We ran hybrid DFT (HSE06) on N_O in a-InGaZnO₄ (on O site, pre-defect bond distances to Ga/Zn/Zn = 1.83/1.93/1.96 Å) (remark: a learned potential made the glass; not checked against measurements, and a related check on crystals missed; a single hole may be bound too weakly; one site in one model) and found that its (0/-1) level's depth below the conduction band minimum is 0.66 eV and its (0/-1) level relative to the valence band maximum is 1.92 eV.